Simulation summary

Pt2Ag3 [No. 166], zinc dopant on a silver site (Zn_{Ag}) (next to 6 Ag and 6 Pt), on 1 of 21 sublattice sites by MACE-MPA-0 (machine-learned potential) → energy of substitution -0.71 eV